Calculated properties

compound	system	method	remark	log10 of the rate constant of crossing the barrier in s⁻¹ (from the adsorbed state, 100 °C)	log10 of the rate constant of crossing the barrier in s⁻¹ (from the adsorbed state, 200 °C)	log10 of the rate constant of crossing the barrier in s⁻¹ (from the adsorbed state, 300 °C)	log10 of the rate constant of crossing the barrier in s⁻¹ (from the adsorbed state, 400 °C)
α-cristobalite SiO2(101) slab with 4.9 single Si–OH groups per square nanometer of surface	reaction O-SiH2(NHtBu)* + iPrOH → O-SiH2(OiPr)* + tBuNH2 (co-reactant's ligand exchange; following O-H* + SiH2(NHtBu)2 → O-SiH2(NHtBu)* + tBuNH2; the grafted Si is bonded to one O of the surface), simulation cell of area 1.63 nm²	transition-state theory on rev-vdW-DF2//r2SCAN+rVV10	r2SCAN+rVV10 missed its lab check on barriers; a higher saddle may lie on the way	3.2	5.1	6.3	7.1